Mo2Se8Zr in P-3m1 by optB88-vdW => lowest optical phonon at the zone centre (negative if imaginary) -28.35 cm⁻¹
CrB-type YGe in Cmcm, +1.6% biaxial strain in the (001) plane, other dimensions held by r2SCAN => lowest optical phonon at the zone centre (negative if imaginary) 103.0 cm⁻¹
HfNb5 in C2/m, uniaxial [100] strain of -1.5%, laterally clamped by PBEsol => lowest optical phonon at the zone centre (negative if imaginary) 96.05 cm⁻¹
CoSiV in F-43m, (001)-plane biaxial strain: +0.8% by PBEsol => lowest optical phonon at the zone centre (negative if imaginary) 299.8 cm⁻¹, mean lattice thermal conductivity at 300 K 54.51 W/(m K), lattice thermal conductivity across the c axis at 300 K 53.77 W/(m K), lattice thermal conductivity along the c axis at 300 K 56.01 W/(m K), mean lattice thermal conductivity at 300 K with a single isotope of each element 55.26 W/(m K)
PtSb2Zr6 in P-62m, (11-20)-plane biaxial strain: +2.4% by SevenNet-l3i5 (machine-learned potential) => lowest optical phonon at the zone centre (negative if imaginary) 56.03 cm⁻¹
SiGe in P3m1 by HSE06 => lowest optical phonon at the zone centre (negative if imaginary) 61.93 cm⁻¹
ClPSr2 in R-3m by optB88-vdW => lowest optical phonon at the zone centre (negative if imaginary) 98.01 cm⁻¹
Pd2PtSc in P4/mmm by rev-vdW-DF2 => lowest optical phonon at the zone centre (negative if imaginary) 124.6 cm⁻¹
ClISr in P4/nmm by PBEsol => lowest optical phonon at the zone centre (negative if imaginary) 57.97 cm⁻¹, mean electronic relative permittivity 4.116, long-wavelength refractive index (mean over directions) 2.029, birefringence (extraordinary less ordinary index) -0.011
Sb2Se2Te in R-3m by rVV10 => lowest optical phonon at the zone centre (negative if imaginary) 42.68 cm⁻¹
Ga3InPSb3 in P3m1, uniaxially strained by +1% along [0001] by PET-OMat-S (machine-learned potential) => lowest optical phonon at the zone centre (negative if imaginary) 28.15 cm⁻¹
Mg2Se3TeZn2 in C2, at the lattice parameters of Cd2Zn2Se3Te by MACE-MPA-0 (machine-learned potential) => lowest optical phonon at the zone centre (negative if imaginary) 68.63 cm⁻¹
ilmenite-type GeO3Zn by r2SCAN => lowest optical phonon at the zone centre (negative if imaginary) 132.4 cm⁻¹, mean lattice thermal conductivity at 300 K 9.983 W/(m K), lattice thermal conductivity across the c axis at 300 K 11.27 W/(m K), lattice thermal conductivity along the c axis at 300 K 7.419 W/(m K), mean lattice thermal conductivity at 300 K with a single isotope of each element 10.17 W/(m K)
Al2As5B2In in R3m by PET-OMat-S (machine-learned potential) => lowest optical phonon at the zone centre (negative if imaginary) 31.78 cm⁻¹
CuNiP2 in P-3m1 by r2SCAN => lowest optical phonon at the zone centre (negative if imaginary) 79.55 cm⁻¹
As2AuGe in C2/m by PET-OMat-S (machine-learned potential) => lowest optical phonon at the zone centre (negative if imaginary) 23.58 cm⁻¹